Simulation summary

Within DFT-HSE06, rock-salt BaTe (Fm-3m) is found to have an enthalpy of formation of -2.05 eV atom⁻¹. As measured, BaTe (Fm-3m) has a formation enthalpy of -269.6 kJ/mol.

TaO5P (Pnma) was studied in an optimally tuned hybrid with spin-orbit coupling, where its computed band gap equals 5.55 eV.